## amorphous Al2O3 film surface carrying 7.2 fluorine atoms per nm², reaction Al(CH3)3* → Al vacancy + Al(CH3)3(g) at a top Al atom (originally bonded to 2 O and 2 F), 1.11 nm² slab cell
r2SCAN+rVV10 results
remark: not checked against measurements; a state may be metastable; one patch of a glass that a learned potential made; the surface is metastable, as it has a lower form
etch product desorption energy: 1.52 eV